r²SCAN+rVV10//rev-vdW-DF2 predicts that the reaction Cu(hfac)2* → Cu(CF3C(O)CC(CF3)O)(hfac)* + H* on Al-terminated θ-CuAl2(001) precovered with 15.9 Al per nm² (1.83 nm² cell, hfac: hexafluoroacetylacetonate) (remark: the same calculation in rev-vdW-DF2 missed its lab check on clean surfaces' barriers; only an estimate, as no saddle converged; it binds differently on the clean surface) has a transition-state energy relative to that on the clean surface, both referenced to the gas phase of 1.60 eV.

rev-vdW-DF2 gives the elementary step H2* → 2H* on Mo(321) with a C precoverage of 7.2 × 10¹⁴ atoms/cm² (1.11 nm² cell) (remark: this method missed its lab check on clean surfaces' barriers; the surface itself rearranges; the clean surface's value is doubtful) a transition-state energy relative to that on the clean surface, both referenced to the gas phase of -0.02 eV.

rev-vdW-DF2 gives the reaction MoO2Cl2* + H* → MoO2Cl* + HCl* on Si-terminated tetragonal MoSi2(112) precovered with 7.3 H per nm² (1.24 nm² cell) (remark: this method missed its lab check on clean surfaces' barriers; the barrier may be far too high, as the path may not begin at the reactant's lowest pose; the surface itself rearranges; the layer rearranges into a higher form than its reference, and a lower one may exist; the clean surface's value is doubtful) a transition-state energy relative to that on the clean surface, both referenced to the gas phase of 0.98 eV.

RPBE//rev-vdW-DF2 gives the reaction Rh(acac)(cod)* → Rh(acac)* + cod* on Rh(111) precovered with 2.5 CH3 per nm² (1.57 nm² cell, acac: acetylacetonate, cod: 1,5-cyclooctadiene) (remark: the search may have missed a lower arrangement of the layer; the clean surface's value is doubtful; DFT didn't follow the whole path) a transition-state energy relative to that on the clean surface, both referenced to the gas phase of -0.31 eV.

r²SCAN+rVV10//rev-vdW-DF2 predicts that the reaction Ni(Cp)* → Ni* + (Cp)* on Al/Ni-terminated NiAl(110) precovered with 12.8 Al per nm² (0.94 nm² cell) (remark: the same calculation in rev-vdW-DF2 missed its lab check on clean surfaces' barriers; the barrier may be too high, as the path starts above the reactants' lowest state; the saddle is mainly another motion than the bond's breaking; it binds differently on the clean surface) has a transition-state energy relative to that on the clean surface, both referenced to the gas phase of -1.51 eV.

optB88-vdW//rev-vdW-DF2 gives RuO4(ads) → RuO3(ads) + O(ads) on Ru(0001) at an O precoverage of 9.8 nm⁻² (1.02 nm² cell) (remark: the same calculation in rev-vdW-DF2 missed its lab check on clean surfaces' barriers; the saddle has no imaginary mode on a rigid slab; the layer rearranges into a higher form than its reference, and a lower one may exist; it binds differently on the clean surface; the clean surface's value is doubtful) a transition-state energy relative to that on the clean surface, both referenced to the gas phase of 2.41 eV.

RPBE//rev-vdW-DF2 gives the elementary step H2* → 2H* on Ir(111) with a Si precoverage of 16.5 × 10¹⁴ atoms/cm² (1.03 nm² cell) (remark: the layer has a lower arrangement that the search missed; the layer is metastable; the clean surface's value is doubtful; it binds differently on the clean surface) a transition-state energy relative to that on the clean surface, both referenced to the gas phase of 0.58 eV.

r²SCAN+rVV10//rev-vdW-DF2 predicts that the reaction Ni(CH2CHCH2)(Cp)* → Ni(CH2CHCH2)* + (Cp)* on Ni/Si-terminated NiSi(111) precovered with 13.0 Si per nm² (1.16 nm² cell) (remark: the same calculation in rev-vdW-DF2 missed its lab check on clean surfaces' barriers; the clean surface was searched harder than the layer; DFT didn't follow the whole path; it binds differently on the clean surface; the clean surface's value is doubtful) has a transition-state energy relative to that on the clean surface, both referenced to the gas phase of 2.07 eV.